B20 PtAl [P213], at 5 GPa by LDA => density of electronic states g(E) within roughly 0.2 eV on either side of the Fermi level 0.197 states/eV per atom
Os [P6₃/mmc, #194] by r2SCAN => density of electronic states g(E) within roughly 0.2 eV on either side of the Fermi level 0.578 states/eV per atom, avg. Fermi velocity vF 8.158 10⁵ m/s
TiWC [P3m1, #156] by LDA => density of electronic states g(E) within roughly 0.2 eV on either side of the Fermi level 0.365 states/eV per atom, avg. Fermi velocity vF 2.190 10⁵ m/s
α-Ca by r2SCAN => density of electronic states g(E) within roughly 0.2 eV on either side of the Fermi level 1.196 states/eV per atom, avg. Fermi velocity vF 4.627 10⁵ m/s, intraband plasma frequency ωp (isotropic average) 4.645 eV, direction-averaged ρλ 12.69 10⁻¹⁶ Ω m²
rock-salt NbC [Fm-3m], -1.2% uniaxial strain along [110] by PBE => density of electronic states g(E) within roughly 0.2 eV on either side of the Fermi level 0.360 states/eV per atom, avg. Fermi velocity vF 8.080 10⁵ m/s, intraband plasma frequency ωp (isotropic average) 7.571 eV, direction-averaged ρλ 7.068 10⁻¹⁶ Ω m²
RuIr [P6̄m2, #187], constrained to the LiIr lattice by LDA => density of electronic states g(E) within roughly 0.2 eV on either side of the Fermi level 0.846 states/eV per atom
rutile-type IrO₂, -2.25% equibiaxial strain in (100), other strain components zero by PBEsol => density of electronic states g(E) within roughly 0.2 eV on either side of the Fermi level 0.439 states/eV per atom, intraband plasma frequency ωp (isotropic average) 4.125 eV, direction-averaged ρλ 11.45 10⁻¹⁶ Ω m², total energy per atom referenced to zero strain 24.98 meV/atom, avg. in-plane stress (+ = tension) -17.80 GPa
WTaN2 [P3m1], on the lattice of WMoN2 by r2SCAN => density of electronic states g(E) within roughly 0.2 eV on either side of the Fermi level 0.722 states/eV per atom, avg. Fermi velocity vF 2.724 10⁵ m/s, intraband plasma frequency ωp (isotropic average) 4.050 eV, ħω_p,ab 4.385 eV, Drude plasma frequency for light polarized along c 3.278 eV, direction-averaged ρλ 10.09 10⁻¹⁶ Ω m²